Calculated properties

trigonal TaRuVN3 (space group P3) | PET-OMat-S (machine-learned potential) (remark: without LO-TO splitting) | highest zone-center phonon frequency: 656 cm-1
cubic Sc2IrCu (space group Fm-3m), +2.4% equibiaxial strain in (110), other strain components zero | HSE06 hybrid DFT (remark: without LO-TO splitting) | highest zone-center phonon frequency: 261 cm-1
monoclinic Si5GeP6 (space group Cm) | HSE06+D3(BJ) | hole mass (harmonic mean over directions): 0.303 m_e | highest zone-centre vibration of the computed cell: 576.7 cm⁻¹ | energy of mixing from SiP and GeP in the R-3m structure: 1.726 meV/atom
ScPd2Au (space group P4/mmm) | r2SCAN meta-GGA | resistivity times mean free path, ρλ (in the basal plane): 40.63 10⁻¹⁶ Ω m² | resistivity times mean free path, ρλ (along c): 35.44 10⁻¹⁶ Ω m²
triclinic MgZnSeS (space group P1), (001)-plane biaxial strain: +2.4% | r2SCAN meta-GGA | energy relative to the unstrained cell: 7.632 meV/atom | mean in-plane stress, positive in tension: 2.280 GPa
monoclinic Cu4Si2S4TeSe (space group Cm) | HSE06 hybrid DFT | volume: 20 Å³/atom
orthorhombic AgCu5Sn2 (space group Amm2) | GGA-PBEsol | bulk modulus: 121 GPa
cubic MgLaCd2 (space group Fm-3m) | GGA-PBEsol | calculated band gap: 0.0 eV
trigonal TiMoN (space group P31m) | revTPSS | density of states within about 0.2 eV of the Fermi level: 0.466 states/eV per atom
In3AlSbAs3 (space group Cm) | DFT-LDA (remark: doubtful: it includes the strain energy of another functional's geometry) | formation energy: -0.2 eV/atom
orthorhombic Sc4Sb2AsTe (space group Cmmm) | r2SCAN meta-GGA (remark: without LO-TO splitting) | highest zone-center phonon frequency: 255 cm-1
cubic Zr6RhSn (space group Pm-3) | r2SCAN meta-GGA | formation energy: -0.4 eV/atom
HfMoSe3Te (space group P3m1), on the lattice of TiMoSe3Te | DFT-LDA | density of states within about 0.2 eV of the Fermi level: 0.241 states/eV per atom
orthorhombic Ga5PAs3Sb (space group Imm2) | r2SCAN meta-GGA (remark: without LO-TO splitting) | highest zone-center phonon frequency: 347 cm-1
tetragonal PtCu (space group P4/mmm) | r2SCAN meta-GGA | phonon-limited resistivity at 300 K: 6 μΩ cm
LaYCN2O2 (space group P3m1) | HSE06 hybrid DFT (remark: without LO-TO splitting) | highest zone-center phonon frequency: 2146 cm-1